Computed values

Calculations on PbCd2HgSe4 (space group I-42m) with SOGGA yield an atomic volume of 30.5 Å³ per atom.
Calculations on Sn replacing Bi (site 2 of 2) in scandium bismuth indium oxide ScBi₂InO₆ (space group R3, #146) (1/8 substitution) with r2SCAN0 (remark: doubtful) yield a computed maximum bandgap in the neighbourhood of the Fermi energy of 2.546 eV.
Calculations on Ca replacing Mg (site 1 of 2) in Mg-W-Pt compound Mg₃WPt₁₂ (space group P4/mmm, #123) (1/6 substitution) with DFT-PBEsol yield a ΔE_sub of 0.15 eV.
With DFT-HSE06, we obtain for CdLi₂SeSiTe₃ (space group Cm, #8) an E_f of -0.71 eV/atom.